1. AlN (wurtzite), Mg content 16.7% and Si content 16.7% of cation sites, Al32Mg8Si8N48 SQS (one configuration), (0001) film strained biaxially by +3%, homogeneous +P to -P or reverse switching through the layered hexagonal structure: r2SCAN+rVV10 volume per cation site (at the transition state) 19.02 Å³, c/a ratio (at the transition state) 1.328, calculated band gap (at the transition state) 3.49 eV
2. Pca2₁ Hf0.25Zr0.75O2 with 6.25% Si on the cation sites, zero pressure, one Zr23Hf7Si2O64 SQS: r2SCAN+rVV10 (remark: a more distorted form of the stress-free polar phase is lower) volume per cation site 33.54 Å³, mean polar displacement of the anions from their fluorite sites 0.212 Å
3. Be-doped wurtzite ZnO with Be on 8.33% of cation sites, Zn44Be4O48 SQS (one configuration), (0001) film strained biaxially by -2%, homogeneous +P to -P or reverse switching through the layered hexagonal structure: r2SCAN+rVV10 volume per cation site (at the transition state) 22.31 Å³, c/a ratio (at the transition state) 1.705, calculated band gap (at the transition state) 1.53 eV
4. ZnO with dual cation substitution by Li (16.7%) and Y (16.7%) in the layered-hexagonal (h-BN-type) phase, layers held planar, zero pressure, one Zn32Li8Y8O48 SQS: r2SCAN+rVV10 volume per cation site 23.77 Å³, c/a ratio 1.294
5. B3-type GaN with cation-site occupancies of 8.33% Li and 16.7% Si, zero pressure, one Ga36Si8Li4N48 SQS: r2SCAN+rVV10 volume per cation site 21.79 Å³
6. antipolar orthorhombic (Pbca) HfO2 with Ce on 12.5% of the cation sites, clamped to the polar phase's (111) plane at -2% biaxial strain, in its own lowest orientation, one quasi-random Hf28Ce4O64 cell: r2SCAN+rVV10 volume per cation site 33.26 Å³, mean in-plane stress (positive if tensile) -7.1 GPa
7. polar orthorhombic (Pca21) ZrO2 with Ce on 12.5% of the cation sites, clamped to the polar phase's (111) plane at +2% biaxial strain, in its own lowest orientation, one quasi-random Zr28Ce4O64 cell: r2SCAN+rVV10 volume per cation site 35.66 Å³, mean in-plane stress (positive if tensile) 5.9 GPa
8. substoichiometric polar Pca2_1 HfO2 with uncompensated oxygen vacancies occupying 3.12% of the O sublattice, (001) film, -2% biaxial strain, Hf32O62 supercell, uniform switching with O crossing the cation planes via Pbcm: r2SCAN+rVV10 volume per cation site (at the transition state) 31.62 Å³, calculated band gap (at the transition state) 2.11 eV